Crystal  System  Method  Remark  Result
CH3N(CH2)CH3 adsorbed on Al-terminated γ-TiAl(110)  -  rev-vdW-DF2  this method missed its lab check  formation energy w.r.t. CH4(g) + NH3(g) + H2(g) 2.16 eV
F on O's site in amorphous Ga-Zn oxide (Ga:Zn = 2:1)  at an O site originally bonded to Ga at 1.84 Å, Ga at 1.86 Å, Ga at 1.87 Å, Fermi level at the conduction band minimum, against ½F2 and ½O2  HSE06 (relaxed in HSE06)  a learned potential made the glass; not checked against measurements; one site in one model  energy required to form the defect in charge state +1 0.66 eV
SiH2Br adsorbed on the Mo(110) surface  -  optB88-vdW//rev-vdW-DF2  the same calculation in rev-vdW-DF2 missed its lab check; some starts fell apart, so it may be short-lived  formation energy w.r.t. SiH4(g) + HBr(g) + H2(g) -2.88 eV
O interstitial defect in a low-density amorphous InGaZnO4 network (4.75 g cm⁻³)  site where it relaxes to a peroxide ion in the 0 charge state, one O coordinated to In at 2.17 and 2.25 Å, the other to Zn at 2.09 Å and In at 2.16 Å, Fermi level at the CBM, relative to ½O2  DD-PBE0  a learned potential made the glass; not checked against measurements, and a related check on crystals missed; a single hole may be bound too weakly; one site in one model; includes a lasting rearrangement of the glass  energy required to form the defect in charge state -1 -0.56 eV
near-interface Si vacancy in HfO2/Si(001)  8.5 Å into the Si from interface 1, the upper (001) face of Si against HfO2, at a site bonded to 4 Si, Fermi level at the VBM of Si, against Si  HSE06  one site in one model; the defect moves or rebonds away from this site; not converged with the cell's size; not checked against measurements  formation energy of the -1 charge state 4.84 eV
nitrogen vacancy near the Si3N4/Si(001) interface  2.4 Å into a-Si3N4 from interface 1, 3 Si neighbors (EF = E_VBM of Si, μ set by N2 molecules)  r2SCAN  one site in one model; includes a wider rearrangement of the stack; not converged with the cell's size; not checked against measurements  formation energy of the +1 charge state 3.28 eV
CCHCHCC* on the Mo/N-terminated β-Mo2N(001) surface  -  RPBE//rev-vdW-DF2  the same calculation in rev-vdW-DF2 missed its lab check  E_form using CH4 gas and H2 gas as references 6.95 eV
Ni(CH2CHCH)/δ-Ni2Si(100) (Ni-terminated, axes b < a < c)  -  optB88-vdW//rev-vdW-DF2  the same calculation in rev-vdW-DF2 missed its lab check  ΔEf (vs. Ni(s), CH4(g), H2(g)) 2.88 eV
CH3CH(CH2)OH adsorbed on Cu(111)  -  rev-vdW-DF2  this method missed its lab check  formation energy w.r.t. CH4(g) + H2O(g) + H2(g) 2.62 eV
surface-bound SiF2N(CH3)2 on silicon-terminated NbSi2(10-12)  -  optB88-vdW//rev-vdW-DF2  the same calculation in rev-vdW-DF2 missed its lab check  ΔEf (references: CH4(g), NH3(g), SiH4(g), HF(g), H2(g)) -2.83 eV
surface-bound AlH(CH3) on aluminum-terminated Al3Ti(110)  -  RPBE//rev-vdW-DF2  the same calculation in rev-vdW-DF2 missed its lab check  E_f relative to Al(s) and CH4(g) 0.16 eV
surface-bound Ta(CH3)F4 on aluminum-terminated Al3Ta(110)  -  optB88-vdW//rev-vdW-DF2  the same calculation in rev-vdW-DF2 missed its lab check; some starts fell apart, so it may be short-lived  energy of formation from Ta(s), CH4(g), HF(g) and H2(g) -5.99 eV